Simulation summary

monoclinic yttrium sesquichloride (Y₂Cl₃) (space group #12), n-type conduction by r²SCAN with spin–orbit coupling (remark: The undoped crystal's own electrons and holes change the coefficient by 10 μV/K or more up to 10¹⁸ per cm³ at 600 K and up to 10¹⁹ at 900 K, and the second set's often at heavier doping and lower temperature too. Those values hang on the gap, and on giving electrons and holes the same relaxation time. r2SCAN usually makes a gap too narrow. HSE06 gives these bands a gap of 1.22 eV) => thermopower at 900 K for a doping level of 1e+18 cm⁻³ -359 μV/K, thermopower at 900 K for a doping level of 1e+19 cm⁻³ -478 μV/K, thermopower at 900 K for a doping level of 1e+20 cm⁻³ -378 μV/K, thermopower at 900 K for a doping level of 1e+21 cm⁻³ -192 μV/K